First-principles data

r2SCAN predicts that the (100) surface plane of RhSbSe [#198] (remark: on (100), next to Rh and Sb) has an activation barrier Ea for dissociative adsorption of H2(g) calculated with the r2SCAN functional of 0.61 eV, a r2SCAN E_act for H2_ads dissociation of 1.11 eV, a r2SCAN saddle-point energy for H2 dissociation of 0.61 eV and a r2SCAN dissociative adsorption energy of H2 (adjacent fragments) of -0.53 eV.

r2SCAN gives the (103) surface plane of Lu2BiO2 [#139] (remark: on (103), next to Lu and O) an activation barrier Ea for dissociative adsorption of H2(g) calculated with the r2SCAN functional of 0.75 eV, a r2SCAN E_act for H2_ads dissociation of 0.86 eV and a r2SCAN saddle-point energy for H2 dissociation of 0.75 eV.

r2SCAN predicts that the (010) surface plane of Ag2HgSnTeS3 [#8] (remark: on (010), next to Hg and S) has an activation barrier Ea for dissociative adsorption of H2(g) calculated with the r2SCAN functional of 0.84 eV and a r2SCAN saddle-point energy for H2 dissociation of 0.84 eV.

r2SCAN predicts that the (100) surface plane of Co4GeP3 [#11] (remark: on (100), nearest to Co) has an activation barrier Ea for dissociative adsorption of H2(g) calculated with the r2SCAN functional of 0.06 eV.

r2SCAN predicts that the (111) surface of Mg8Ni7ZnBi8 [F-43m] (remark: on the Mg side of (111), nearest to Ni) has an activation barrier Ea for dissociative adsorption of H2(g) calculated with the r2SCAN functional of 0.18 eV and a r2SCAN saddle-point energy for H2 dissociation of 0.18 eV.

r2SCAN predicts that the (112) surface plane of Mg2Pt2SbTe [#115] (remark: on (112), nearest to Pt) has an activation barrier Ea for dissociative adsorption of H2(g) calculated with the r2SCAN functional of 0.14 eV and a r2SCAN saddle-point energy for H2 dissociation of 0.14 eV.

r2SCAN gives the (111) surface plane of Mg8TiHg7 [#139] (remark: on (111), with the saddle 0.16 eV below the gas) an activation barrier Ea for dissociative adsorption of H2(g) calculated with the r2SCAN functional of 0 eV.

r2SCAN gives the (010) surface plane of Zr2GaSi2Sb [#63] (remark: on (010), next to Sb) an activation barrier Ea for dissociative adsorption of H2(g) calculated with the r2SCAN functional of 1.16 eV, a r2SCAN saddle-point energy for H2 dissociation of 1.16 eV and a r2SCAN dissociative adsorption energy of H2 (adjacent fragments) of 0.22 eV.

r2SCAN predicts that the (0001) surface of Sc3Pb2N2 [P-3m1] (remark: on (0001), next to Pb) has an activation barrier Ea for dissociative adsorption of H2(g) calculated with the r2SCAN functional of 1.44 eV, a r2SCAN saddle-point energy for H2 dissociation of 1.44 eV and a r2SCAN dissociative adsorption energy of H2 (adjacent fragments) of 0.92 eV.

r2SCAN predicts that the (010) surface plane of V2Se9 [#15] (remark: on (010), next to Se) has an activation barrier Ea for dissociative adsorption of H2(g) calculated with the r2SCAN functional of 1.28 eV, a r2SCAN dissociative adsorption energy of H2 (adjacent fragments) of 0.83 eV and a r2SCAN saddle-point energy for H2 dissociation of 1.28 eV.

the study of a molecule's splitting in DFT (r²SCAN, on a path from the gas that only a learned potential relaxed) gives the (10-1) surface plane of Cs3InO3 [#2] (remark: on (10−1)) an activation barrier Ea for dissociative adsorption of H2(g) calculated with the r2SCAN functional of 0 eV.

r2SCAN predicts that the (103) surface plane of MgNi2As2 [#139] (remark: on (103), next to Ni) has an activation barrier Ea for dissociative adsorption of H2(g) calculated with the r2SCAN functional of 0.79 eV, a r2SCAN E_act for H2_ads dissociation of 0.85 eV, a r2SCAN saddle-point energy for H2 dissociation of 0.79 eV and a r2SCAN dissociative adsorption energy of H2 (adjacent fragments) of 0.78 eV.

r2SCAN gives the (100) surface plane of double perovskite Sr2YTaO6 (remark: on (100), next to O and Y) an activation barrier Ea for dissociative adsorption of H2(g) calculated with the r2SCAN functional of 0.31 eV, a r2SCAN E_act for H2_ads dissociation of 0.46 eV, a r2SCAN saddle-point energy for H2 dissociation of 0.31 eV and a r2SCAN dissociative adsorption energy of H2 (adjacent fragments) of -0.66 eV.

r2SCAN predicts that the (100) surface of MgCu4In [F-43m] (remark: on (100), nearest to Cu) has an activation barrier Ea for dissociative adsorption of H2(g) calculated with the r2SCAN functional of 0.15 eV, a r2SCAN saddle-point energy for H2 dissociation of 0.15 eV and a r2SCAN dissociative adsorption energy of H2 (adjacent fragments) of -0.78 eV.

r2SCAN gives the (011) surface plane of PdPtSi2 [#11] (remark: on (011), nearest to Si) an activation barrier Ea for dissociative adsorption of H2(g) calculated with the r2SCAN functional of 0.32 eV and a r2SCAN saddle-point energy for H2 dissociation of 0.32 eV.

r2SCAN predicts that the (31-2) surface plane of Ni5Zn3GaAs [#8] (remark: on the second side of (31−2), nearest to Ni) has an activation barrier Ea for dissociative adsorption of H2(g) calculated with the r2SCAN functional of 0.07 eV.

r2SCAN predicts that the (11-22) surface plane of Ni2InSb [#187] (remark: on (11−22), next to Ni) has an activation barrier Ea for dissociative adsorption of H2(g) calculated with the r2SCAN functional of 0.04 eV, a r2SCAN E_act for H2_ads dissociation of 0.17 eV, a r2SCAN saddle-point energy for H2 dissociation of -0.19 eV and a r2SCAN dissociative adsorption energy of H2 (adjacent fragments) of -0.19 eV.

r2SCAN gives the (001) surface of AlZr3Si2Te3 [Pmmn] (remark: on (001), nearest to Te and Zr) an activation barrier Ea for dissociative adsorption of H2(g) calculated with the r2SCAN functional of 2.03 eV, a r2SCAN saddle-point energy for H2 dissociation of 2.03 eV and a r2SCAN dissociative adsorption energy of H2 (adjacent fragments) of 1.59 eV.

r2SCAN gives the (10-110) surface plane of MgTi4C2N3 [#166] (remark: on (1 0 −1 10), next to C and Ti) an activation barrier Ea for dissociative adsorption of H2(g) calculated with the r2SCAN functional of 0.5 eV, a r2SCAN E_act for H2_ads dissociation of 0.62 eV, a r2SCAN saddle-point energy for H2 dissociation of 0.50 eV and a r2SCAN dissociative adsorption energy of H2 (adjacent fragments) of 0.32 eV.

r2SCAN predicts that the (021) surface plane of FeRuGa6 [#65] (remark: on (021), with the saddle 0.73 eV below the gas) has an activation barrier Ea for dissociative adsorption of H2(g) calculated with the r2SCAN functional of 0 eV.

r2SCAN gives the (001) surface plane of ThRu2Si2 [#139] (remark: on (001), next to Si and Th) an activation barrier Ea for dissociative adsorption of H2(g) calculated with the r2SCAN functional of 0.28 eV, a r2SCAN E_act for H2_ads dissociation of 0.39 eV, a r2SCAN saddle-point energy for H2 dissociation of 0.28 eV and a r2SCAN dissociative adsorption energy of H2 (adjacent fragments) of 0.07 eV.

r2SCAN gives the (2-1-12) surface of RhTi3Se6 [P-31m] (remark: on (2−1−12), with the saddle 0.40 eV below the gas) an activation barrier Ea for dissociative adsorption of H2(g) calculated with the r2SCAN functional of 0 eV.

r2SCAN gives the (110) surface plane of Ni2PtAl2Ge [#123] (remark: on (110), nearest to Pt) an activation barrier Ea for dissociative adsorption of H2(g) calculated with the r2SCAN functional of 0.52 eV and a r2SCAN saddle-point energy for H2 dissociation of 0.52 eV.

r2SCAN gives the (210) surface of Ba2MnO3 [Pnma] (remark: on (210), next to Mn) an activation barrier Ea for dissociative adsorption of H2(g) calculated with the r2SCAN functional of 0.56 eV, a r2SCAN E_act for H2_ads dissociation of 0.68 eV and a r2SCAN saddle-point energy for H2 dissociation of 0.56 eV.